Formula; Space group; Case; Method; Remark; Specific surface energy [J/m^2]
SnGeO4; I-4m2; (100) surface, 5.8 Å film; AM05; doubtful: it includes the strain energy of another functional's geometry; 0.8
hexagonal titanium tantalum silicide TiTaSi₂; #187; (112̄0) face, 5.8 Å thick layer; PET-OMAD-S (machine-learned potential); -; 2.0